DFT results

| Formula | System | Functional | Remark | Dissociation energy D_0 [eV] |
|---|---|---|---|---|
| gas-phase dissociation SnMe2Br⁻ → SnMeBr⁻ + CH3 | - | ωB97M-V//ωB97X-D3(BJ) | not checked against measurements | 2.51 |
| gas-phase dissociation Ge(allyl)Cl3⁻ → Ge(allyl)Cl2⁻ + Cl | - | ωB97M-V//ωB97X-D3(BJ) | not checked against measurements | 2.25 |
| formation of the Nb(OH)⁻ product ion from gas-phase Nb(OH)2⁻ by OH loss | - | ωB97M-V//ωB97X-D3(BJ) | not checked against measurements | 5.28 |
| the gas-phase dissociation GaMe2(CH2SiMe3)⁻ → GaMe2⁻ + CH2SiMe3 | - | ωB97M-V//ωB97X-D3(BJ) | not checked against measurements; the ion is at best metastable | 2.28 |
| gas-phase dissociation SeCl(OiPr)⁺ → SeCl + OiPr⁺ (rearranged) | - | ωB97M-V//ωB97X-D3(BJ) | not checked against measurements; the ion is at best metastable | -0.52 |
| the gas-phase dissociation WCl5(OH2)⁺ → WCl4(OH2)⁺ + Cl | - | ωB97M-V//ωB97X-D3(BJ) | not checked against measurements; a structure keeps a stray imaginary mode | 1.96 |
| the gas-phase dissociation SiHFBr2⁻ → SiHFBr⁻ + Br | - | ωB97M-V//ωB97X-D3(BJ) | not checked against measurements | 2.40 |
| gas-phase dissociation n-C3F7OCF=CF2⁺ → n-C3F7⁺ + CF2CFO | parent molecule: perfluoro(propyl vinyl ether) | ωB97M-V//ωB97X-D3(BJ) | not checked against measurements | 1.83 |